{"compound": "InGaZnO4 with an amorphous structure", "system": "In atom (neighbours O at 2.06, 2.08, 2.11, 2.14 and 2.17 Å; nearest metal Ga at 3.07 Å; 3.7 Å from the defect) at an O vacancy (charge +1; the missing O was bonded to 1 In, 2 Ga and 1 Zn; nearest metals Ga at 1.8 Å, Zn at 2.1 Å, In at 2.3 Å, Ga at 2.3 Å and Ga at 3.4 Å)", "method": "LAK on r²SCAN geometries", "remark": "a learned potential made the glass; it may ionize in a larger cell; this form is never the stable one in HSE06", "net s spin on the atom (in its PAW sphere) [electrons]": 0.002, "net p spin on the atom (in its PAW sphere) [electrons]": 0.000, "net d spin on the atom (in its PAW sphere) [electrons]": 0.000}